First-principles data

bare W(110) versus amorphous HfO2 with 6.7 OH per nm², initial uptake of tetrakis(dimethylamido)hafnium after the inhibitor (dimethylamino)trimethylsilane (100 Pa; a full layer wherever it stays), precursor at 10 Pa
functional: transition-state theory on rev-vdW-DF2//r²SCAN+rVV10 (no better than guessing on published processes)
remark: this method missed its lab check on sticking probabilities; first steps on ideal surfaces, not a film's selectivity; one patch of a glass that a learned potential made; the limits are for a further step that takes 1 s or no time; this approach missed its lab check on selectivity; uptake on HfO2 is rough; uptake on W(110) may be too high
lower bound on the uptake rate on W(110) relative to that on HfO2 at 150 °C, as log10: -7.2
lower bound on the uptake rate on W(110) relative to that on HfO2 at 250 °C, as log10: -5.8
upper bound on log10 of the uptake-rate ratio, W(110) to HfO2, at 150 °C: 5.7
upper bound on log10 of the uptake-rate ratio, W(110) to HfO2, at 250 °C: 4.6